BaHo2O4 (space group Pnma); r²SCAN; c_v at 298 K 0.279 J/g·K
K₂BiF₅ (space group Pnma); r²SCAN; c_v at 298 K 0.481 J/g·K
CoMnP₂O₇ (space group P1); r2SCAN+U; c_v at 298 K 0.633 J/g·K
TcH₃C₂O₂Cl₂ (space group P1̄); r2SCAN+rVV10; c_v at 298 K 0.609 J/g·K
perovskite InCrO₃; r2SCAN+U; c_v at 298 K 0.438 J/g·K
Al2(SeO4)3 (space group R-3); r²SCAN; c_v at 298 K 0.600 J/g·K
Gd3ZnAlS7 (space group P63); r²SCAN; c_v at 298 K 0.343 J/g·K
Mg3Ni5O8 (space group R-3m); r2SCAN+U; c_v at 298 K 0.630 J/g·K
chalcopyrite MgSnAs₂ (space group I4̄2d); r2SCAN+rVV10; c_v at 298 K 0.317 J/g·K
Rb₃ZnBr₅ (space group Pnma); r2SCAN+rVV10; c_v at 298 K 0.305 J/g·K
Mn₁₅O₂₀Br₆ (space group Fm3̄m); r2SCAN+U; c_v at 298 K 0.491 J/g·K
CsVCl₃ (space group P6₃/mmc); r2SCAN+U+rVV10; c_v at 298 K 0.405 J/g·K
Cu(SCN)₂ (space group P1̄); r2SCAN+rVV10; c_v at 298 K 0.716 J/g·K
MgFeF₆ (space group P1̄); r2SCAN+U; c_v at 298 K 0.840 J/g·K
Ho(TeO₃)Cl (space group Pnma); r²SCAN; c_v at 298 K 0.326 J/g·K
NbBr5 (space group P-1); r2SCAN+rVV10; c_v at 298 K 0.291 J/g·K
RbBiTe₂ (space group R3̄m); r2SCAN+rVV10; c_v at 298 K 0.179 J/g·K
YScSi2O7 (space group C2); r²SCAN; c_v at 298 K 0.609 J/g·K
LaSeF (space group P6̄m2); r²SCAN; c_v at 298 K 0.295 J/g·K
MgPdF6 (space group R-3); r²SCAN; c_v at 298 K 0.649 J/g·K
K₃AuO (space group Pm3̄m); r2SCAN+rVV10; c_v at 298 K 0.361 J/g·K
GaRhS₃ (space group Pnma); r²SCAN; c_v at 298 K 0.406 J/g·K
Sn2Te5 (space group C2/m); r2SCAN+rVV10; c_v at 298 K 0.196 J/g·K
Ca3BiP (space group Pnma); r2SCAN+rVV10; c_v at 298 K 0.326 J/g·K
Mn(OH)Cl (space group Pnma); r2SCAN+U+rVV10; c_v at 298 K 0.688 J/g·K
(ClO₂)BF₄ (space group Cc); r2SCAN+rVV10; c_v at 298 K 0.895 J/g·K
TlAlS₂ (space group C2/c); r2SCAN+rVV10; c_v at 298 K 0.300 J/g·K
Fe(SeO4)F (space group C2/c); r2SCAN+U; c_v at 298 K 0.594 J/g·K
BaCdP₂O₇ (space group P1̄); r²SCAN; c_v at 298 K 0.441 J/g·K
TlZn(SO₄)Cl (space group P2₁/c); r²SCAN; c_v at 298 K 0.367 J/g·K
ordered Hg₀.₂₅Cd₀.₇₅Se (space group P4̄3m); r2SCAN+rVV10; c_v at 298 K 0.226 J/g·K
SrAg(SO4)2 (space group P-1); r²SCAN; c_v at 298 K 0.522 J/g·K